Relaxed structures from a DFT study of a neutral Al atom on Si's site in clean Si(001)-2×1, with its top layer of Sb

They can include metastable forms and reference structures, such as a clean host or a free molecule. Learned potentials proposed many of the starting structures, and made any amorphous part.

A slab (AlH32Sb16Si207, net moment 1 μB), relaxed in r2SCAN+rVV10 with the first 64 atoms held:
256
Lattice="15.3748 0 0 0 15.3748 0 0 0 32.5" pbc="T T F"
H 1.133 1.922 6
H 2.711 1.922 6
H 4.977 1.922 6
H 6.554 1.922 6
H 8.82 1.922 6
H 10.398 1.922 6
H 12.664 1.922 6
H 14.242 1.922 6
H 1.133 5.766 6
H 2.711 5.766 6
H 4.977 5.766 6
H 6.554 5.766 6
H 8.82 5.766 6
H 10.398 5.766 6
H 12.664 5.766 6
H 14.242 5.766 6
H 1.133 9.609 6
H 2.711 9.609 6
H 4.977 9.609 6
H 6.554 9.609 6
H 8.82 9.609 6
H 10.398 9.609 6
H 12.664 9.609 6
H 14.242 9.609 6
H 1.133 13.453 6
H 2.711 13.453 6
H 4.977 13.453 6
H 6.554 13.453 6
H 8.82 13.453 6
H 10.398 13.453 6
H 12.664 13.453 6
H 14.242 13.453 6
Si 0 1.922 6.968
Si 3.844 1.922 6.968
Si 7.687 1.922 6.968
Si 11.531 1.922 6.968
Si 0 5.766 6.968
Si 3.844 5.766 6.968
Si 7.687 5.766 6.968
Si 11.531 5.766 6.968
Si 0 9.609 6.968
Si 3.844 9.609 6.968
Si 7.687 9.609 6.968
Si 11.531 9.609 6.968
Si 0 13.453 6.968
Si 3.844 13.453 6.968
Si 7.687 13.453 6.968
Si 11.531 13.453 6.968
Si 0 0 8.327
Si 3.844 0 8.327
Si 7.687 0 8.327
Si 11.531 0 8.327
Si 0 3.844 8.327
Si 3.844 3.844 8.327
Si 7.687 3.844 8.327
Si 11.531 3.844 8.327
Si 0 7.687 8.327
Si 3.844 7.687 8.327
Si 7.687 7.687 8.327
Si 11.531 7.687 8.327
Si 0 11.531 8.327
Si 3.844 11.531 8.327
Si 7.687 11.531 8.327
Si 11.531 11.531 8.327
Si 1.922 0 9.681
Si 5.766 0 9.687
Si 9.609 0 9.681
Si 13.453 0 9.687
Si 1.922 3.843 9.682
Si 5.766 3.844 9.687
Si 9.609 3.844 9.681
Si 13.453 3.844 9.688
Si 1.922 7.688 9.682
Si 5.766 7.687 9.687
Si 9.609 7.688 9.681
Si 13.453 7.688 9.688
Si 1.922 11.531 9.681
Si 5.766 11.531 9.687
Si 9.609 11.531 9.681
Si 13.453 11.531 9.687
Si 1.923 1.921 11.038
Si 5.766 1.922 11.048
Si 9.609 1.922 11.037
Si 13.453 1.921 11.049
Si 1.922 5.765 11.037
Si 5.766 5.765 11.048
Si 9.609 5.766 11.037
Si 13.453 5.766 11.048
Si 1.923 9.61 11.038
Si 5.766 9.609 11.048
Si 9.609 9.61 11.037
Si 13.453 9.61 11.049
Si 1.924 13.453 11.036
Si 5.766 13.453 11.047
Si 9.608 13.453 11.036
Si 13.452 13.453 11.048
Si 0.007 1.92 12.402
Si 3.838 1.921 12.402
Si 7.693 1.922 12.402
Si 11.524 1.922 12.402
Si 0.007 5.766 12.401
Si 3.838 5.765 12.402
Si 7.693 5.765 12.402
Si 11.524 5.766 12.401
Si 0.007 9.611 12.402
Si 3.838 9.61 12.402
Si 7.693 9.609 12.402
Si 11.524 9.61 12.402
Si 0.007 13.453 12.398
Si 3.839 13.453 12.402
Si 7.693 13.453 12.401
Si 11.523 13.453 12.401
Si 3.836 -0.001 13.762
Si 7.696 -0.001 13.761
Si 11.519 -0.001 13.761
Si 0.01 3.843 13.759
Si 3.835 3.843 13.761
Si 7.697 3.843 13.761
Si 11.52 3.844 13.76
Si 0.01 7.688 13.759
Si 3.835 7.688 13.761
Si 7.697 7.687 13.761
Si 11.52 7.688 13.76
Si 0.011 11.535 13.759
Si 3.836 11.532 13.761
Si 7.697 11.532 13.761
Si 11.519 11.532 13.761
Si 0.011 15.371 13.759
Si 5.767 0 15.103
Si 9.607 0 15.142
Si 1.922 3.843 15.139
Si 5.766 3.844 15.101
Si 9.608 3.844 15.141
Si 13.453 3.843 15.096
Si 1.922 7.688 15.139
Si 5.766 7.687 15.101
Si 9.608 7.687 15.141
Si 13.453 7.688 15.096
Si 1.923 11.534 15.139
Si 5.767 11.531 15.103
Si 9.607 11.531 15.142
Si 13.453 11.535 15.095
Si 1.923 15.372 15.139
Si 13.453 15.371 15.095
Si 13.453 1.918 16.442
Si 13.453 5.766 16.445
Si 13.453 9.614 16.442
Si 1.921 1.919 16.504
Si 5.766 1.922 16.453
Si 9.606 1.923 16.509
Si 1.922 5.766 16.505
Si 5.766 5.765 16.453
Si 9.608 5.766 16.509
Si 1.921 9.612 16.504
Si 5.766 9.608 16.453
Si 9.606 9.609 16.509
Si 1.928 13.453 16.512
Si 5.768 13.453 16.456
Si 9.607 13.453 16.511
Si 13.451 13.453 16.452
Si 3.872 1.921 17.835
Si 7.655 1.93 17.845
Si 11.564 1.919 17.829
Si 15.342 1.919 17.831
Si 3.873 5.766 17.837
Si 7.656 5.766 17.842
Si 11.563 5.766 17.833
Si 15.343 5.766 17.833
Si 3.871 9.611 17.835
Si 7.655 9.601 17.846
Si 11.564 9.612 17.829
Si 15.342 9.612 17.831
Si 3.881 13.453 17.848
Si 7.658 13.453 17.847
Si 11.558 13.452 17.842
Si 15.346 13.453 17.835
Si 3.892 0.006 19.204
Si 7.645 0.005 19.203
Si 11.573 0.003 19.196
Si 15.335 -0.001 19.193
Si 3.883 3.841 19.193
Si 7.642 3.85 19.211
Si 11.576 3.838 19.184
Si 15.329 3.84 19.187
Si 3.882 7.691 19.192
Si 7.642 7.681 19.212
Si 11.576 7.693 19.184
Si 15.328 7.691 19.187
Si 3.892 11.526 19.204
Si 7.645 11.525 19.203
Si 11.572 11.527 19.197
Si 15.334 11.532 19.193
Si 1.923 0.002 20.468
Si 9.61 0.01 20.473
Si 1.915 3.843 20.459
Si 9.622 3.858 20.461
Si 1.914 7.689 20.459
Si 9.622 7.67 20.463
Si 1.923 11.53 20.468
Si 9.609 11.518 20.475
Si 13.452 3.844 20.631
Si 5.75 3.865 20.646
Si 5.749 7.668 20.645
Si 13.452 7.688 20.631
Si 13.454 11.532 20.636
Si 13.455 15.373 20.635
Si 5.772 0.014 20.655
Si 5.772 11.518 20.655
Si 1.924 1.925 21.791
Si 9.619 1.941 21.795
Si 1.877 5.766 21.78
Si 9.613 5.763 21.799
Si 1.923 9.607 21.791
Si 9.617 9.586 21.797
Si 1.923 13.453 21.792
Si 9.614 13.452 21.785
Si 13.462 1.92 22.025
Si 13.449 5.766 22.027
Si 13.46 9.611 22.026
Si 5.76 13.454 22.037
Si 13.456 13.453 22.033
Si 5.77 1.947 22.052
Si 5.708 5.767 22.065
Si 5.769 9.585 22.053
Si 0.088 5.766 23.25
Si 3.669 5.767 23.234
Si 11.429 5.765 23.233
Si 7.801 13.455 23.236
Si 0.114 1.921 23.251
Si 3.727 1.931 23.261
Si 11.435 1.928 23.251
Si 7.818 1.993 23.267
Si 7.815 9.54 23.27
Si 0.113 9.61 23.251
Si 3.726 9.601 23.262
Si 11.433 9.6 23.252
Si 0.115 13.453 23.255
Si 3.728 13.454 23.259
Si 11.419 13.451 23.252
Al 7.776 5.778 23.359
Sb 0.446 0.002 24.937
Sb 3.393 0.004 24.94
Sb 8.152 0.014 24.946
Sb 11.089 0.003 24.94
Sb 0.422 3.845 24.935
Sb 3.365 3.857 24.935
Sb 0.421 7.687 24.935
Sb 3.364 7.676 24.935
Sb 0.446 11.53 24.938
Sb 3.393 11.529 24.94
Sb 8.149 11.52 24.944
Sb 11.086 11.527 24.94
Sb 11.183 3.846 24.955
Sb 11.18 7.682 24.956
Sb 8.276 3.762 25.13
Sb 8.271 7.769 25.138
